Simulation summary

* Fe-Ni-Ir compound Fe3Ni2Ir [Cmmm]: r2SCAN N(EF) 0.75 per eV per atom
* RaFe2OS2 [Pmmn]: r2SCAN conduction-band effective mass along c 5.3 m0, electron m* (∥ b) 5.3 m0, me*[100] 7.8 m0
* RbK2RhH6 [Fm-3m]: r²SCAN shifted to the HSE06 gap long-wavelength index of refraction 1.79, optical dielectric constant 3.19, refractive index n (λ = 589 nm) 1.83, Abbe number 27, direct absorption onset at α = 1 μm⁻¹ 5.41 eV, calculated onset–gap separation (E_onset − E_gap) 0.68 eV
* Ti-W-Al compound Ti6WAl5 [Cmmm]: r2SCAN ε1 at 633 nm 0.75, imaginary dielectric function ε2(633 nm) 24
* yttrium aluminum oxide YAlO3 [Cmcm]: r2SCAN elastic modulus c11 177 GPa, elastic modulus c12 57.3 GPa, elastic modulus c13 124 GPa, elastic modulus c22 175 GPa, elastic modulus c23 123 GPa, elastic modulus c33 241 GPa
* Li-Ag-Bi compound Li2AgBi [F-43m]: r2SCAN position of the reflectivity dip 530 nm, reflectivity at the dip wavelength 38 %
* beta-SnF2 [P212121]: r2SCAN number of 5s electrons per tin atom in filled states 1.7, normalized first moment of the occupied Sn 5s projected density of states about the VBM -3.29 eV, number of 5p electrons per tin atom in filled states 0.9, normalized first moment of the occupied Sn 5p projected density of states about the VBM -3.42 eV, number of 2p electrons per fluorine atom in filled states 5.6, normalized first moment of the occupied F 2p projected density of states about the VBM -4.21 eV
* CaIn2Si2O8 [P21/c]: r2SCAN energy separation between the two highest valence bands 0.00 eV